Calculated properties

Within PBE0-D3(BJ)/SMD//B3LYP-D4, the aqueous cleavage of the Si-Si bond of SiH(SiH3)(OH)-SiH3 (a cluster model of silicon) by water (helped by NH3) (3 further explicit waters, etchant at 1 mol/L, associative path) (remark: this method missed its lab check) is found to have a Gibbs energy barrier at 25 °C (largest rise from the reactants or any minimum reached first) of 53.1 kJ/mol and a log10 of the Eyring rate per bond in s⁻¹ (25 °C, 1 mol/L of etchant) of 3.5.